Simulation summary

NpY2Cs2S6 in C2/m / r2SCAN+rVV10 / largest spin moment within a sphere: 2.94 μB
CrNbSe4 in P2/m / r2SCAN+rVV10 / largest spin moment within a sphere: 2.70 μB
C4H12N2O10P2V2 in P2_1/c / r2SCAN+U+rVV10 / largest spin moment within a sphere: 0.71 μB / best other order less best altermagnet: 0.0 meV per magnetic atom
NaCa3OsO6 in R-3c / r²SCAN / largest spin moment within a sphere: 1.34 μB / mean spin splitting in the top 1 eV of filled states: 0.008 eV / mean spin splitting in the bottom 1 eV of empty states: 0.010 eV / best other order less best altermagnet: 15 meV per magnetic atom